Calculated properties

PbCo2F6 in P-31m by r2SCAN+rVV10 (remark: doubtful) -> directionally averaged hole effective mass (harmonic mean) 3.992 m0
AlGaS2Se in Cmc2_1, no. 36, ε_biax = -0.8% in the (010) plane by vdW-DF-cx -> directionally averaged hole effective mass (harmonic mean) 0.960 m0
CsBiS2 in R3m, no. 160, in the unit cell of RbBiS2 by TM -> directionally averaged hole effective mass (harmonic mean) 1.257 m0
HfCl4 in P2/c, no. 13, ε_biax = -1% in the (001) plane by rev-vdW-DF2 (remark: doubtful) -> directionally averaged hole effective mass (harmonic mean) 1.616 m0
CH3Br in P2_1/c, no. 14 by SOGGA11 (remark: doubtful) -> directionally averaged hole effective mass (harmonic mean) 4.147 m0
C3H9Br2IS in C2/c, no. 15 by AM05 (remark: doubtful) -> directionally averaged hole effective mass (harmonic mean) 3.883 m0
massicot (PbO), at a pressure of 0.5 GPa by rev-vdW-DF2 -> directionally averaged hole effective mass (harmonic mean) 2.046 m0
InGa2Al4P7 in Imm2 by PBEsol -> directionally averaged hole effective mass (harmonic mean) 0.328 m0
Cd3GeS3Te in Amm2, -4.5% biaxial strain in the (001) plane, other dimensions held by PBEsol -> directionally averaged hole effective mass (harmonic mean) 0.419 m0, average of the two in-plane principal stresses (tension taken as positive) -5.969 GPa
PtSeO4 in Cmcm, no. 63 by HISS (remark: doubtful) -> directionally averaged hole effective mass (harmonic mean) 1.794 m0
TlTaO4 in P2/c, no. 13 by r²SCAN -> directionally averaged hole effective mass (harmonic mean) 0.976 m0, VRH shear modulus G 54.12 GPa, isotropic Young's modulus in the Voigt–Reuss–Hill (VRH) scheme 145.6 GPa, isotropic Poisson ratio (VRH) 0.345, aggregate compressional wave velocity V_P 4.868 km s⁻¹
BaGa2B2O7 in R32, no. 155 by PBEsol (remark: doubtful) -> directionally averaged hole effective mass (harmonic mean) 8.178 m0
GeH8 in I-4m2, no. 119, at a pressure of 1 GPa by mTASK (remark: doubtful) -> directionally averaged hole effective mass (harmonic mean) 3.640 m0
BaLi4Bi2 in R-3m by r²SCAN -> directionally averaged hole effective mass (harmonic mean) 0.260 m0
Ag2ScTlS4 in I-4, no. 82 by r²SCAN -> directionally averaged hole effective mass (harmonic mean) 1.946 m0
C8H6N2O2S4 in P-1, no. 2, at a pressure of 1.5 GPa by r2SCAN+rVV10 -> directionally averaged hole effective mass (harmonic mean) 0.674 m0
ordered Cd0.5Zn0.5SnO2 in Imm2, no. 44 by vdW-DF-cx (remark: doubtful) -> directionally averaged hole effective mass (harmonic mean) 0.702 m0
C4H12F4O2Se2Sn2 in P-1, no. 2, at a pressure of 1.5 GPa by r2SCAN+D3(BJ) -> directionally averaged hole effective mass (harmonic mean) 1.951 m0
MgCd2Zn3Te6 in Cm, -2.25% biaxial strain in the (010) plane, other dimensions held by r²SCAN -> directionally averaged hole effective mass (harmonic mean) 0.284 m0, strain energy 11.34 meV atom⁻¹, average of the two in-plane principal stresses (tension taken as positive) -2.546 GPa
NaAg2AlCl6 in Fm-3m, no. 225 by r²SCAN -> directionally averaged hole effective mass (harmonic mean) 1.479 m0
post-aragonite CaCO3 by LAK -> directionally averaged hole effective mass (harmonic mean) 1.441 m0
ZnHF in Pmn2_1, no. 31 by r²SCAN -> directionally averaged hole effective mass (harmonic mean) 0.583 m0, median photon energy of the optical transitions 6.833 eV
Nb2Se5 in Pmmn, no. 59 by r2SCAN+rVV10 -> directionally averaged hole effective mass (harmonic mean) 0.851 m0
C30H36Br2N2O4 in P-1 by LAK (remark: doubtful) -> directionally averaged hole effective mass (harmonic mean) 3.169 m0